Task: estimate the PBE result for Cs3BrI2 [I4/mmm] (-2.25% isotropic strain within the (001) plane).
Answer: ε∞ (isotropic average) 2.839

Q: What does PET-OMat-S (machine-learned potential) give for siderite (FeCO3) [R-3c] (-1.5% uniaxial strain along [1-100])?
A: The E_strain is 1.192 meV/atom and the σ_uniaxial (tensile > 0) is -2.354 GPa.

Task: estimate the PBE+D3 result for SiC (silicon carbide) [P63/mmc].
Answer: calculated VBM–CBM gap 0.00 eV
Experimentally, SiC (6H) has a band gap of 3.03 eV (indirect; same value listed for 0 K and room temperature).

Task: estimate the PBE result for V6Ni7Ga16 [Fm-3m].
Answer: E_f -0.22 eV per atom

Task: estimate the LDA result for HfTiO4 (hafnium titanate) [P-4m2] (at a pressure of 9 GPa).
Answer: calculated minimum direct band gap 2.415 eV

Q: What does r2SCAN give for RuCo11 [Pmm2]?
A: The net spin moment is 1.66 μB per atom.

Task: estimate the HSE06@PBE result for Li8SrCaB4O12 [P2/m] (+4.5% [001]/[010] shear strain).
Answer: calculated minimum direct band gap 6.259 eV

Task: estimate the r2SCAN result for Cs2AuBiI6 [P4/mmm] (remark: doubtful).
Answer: density of states within about 0.2 eV of the Fermi energy 0.178 states/eV per atom

Task: estimate the WC result for FeCo8Ni [P3m1].
Answer: net spin moment 1.53 μB per atom

Task: estimate the GW (G₀W₀@PBE) result for zinc-blende beryllium sulphide.
Answer: calculated VBM–CBM gap 4.60 eV
In the lab, it shows a band gap of 5.5 eV.

Task: estimate the PBE result for a 2D form of HfSe2 (hafnium diselenide) (strained +0.5% along both in-plane axes).
Answer: E_vac − E_CBM 5.56 eV

Q: What does PET-OMAD-S+D3(BJ) (machine-learned potential) give for a 2D form of ZrS2 (zirconium(IV) sulfide) (uniaxial Δa/a0 = +0.75%, with a the shortest lattice vector) (remark: without LO-TO splitting)?
A: The highest-frequency Γ mode without LO–TO splitting is 341 cm^-1.

Task: estimate the PBE result for Au2Na3Ag3Se4 [Cm].
Answer: E_f -0.40 eV per atom

Task: estimate the r2SCAN result for Y4Ti3SnO14 [R-3m] (+1.5% [1-100]/[11-20] shear strain).
Answer: average distance from each atom to its closest neighbor 2.029 Å, shortest Sn–X distance (X in the first shell) 2.042 Å and longest Sn–neighbour distance in the first coordination sphere 2.056 Å

Q: What does rev-vdW-DF2 give for MgCu3S4 [P4mm]?
A: The E_f is -0.32 eV per atom.

Task: estimate the MS2 result for HfZr2VN4 [Pmm2] (remark: doubtful: the run may have ended in a false, metastable or unconverged electronic or spin state).
Answer: density of states within about 0.2 eV of the Fermi energy 0.440 states/eV per atom and maximum local spin moment 0.070 μB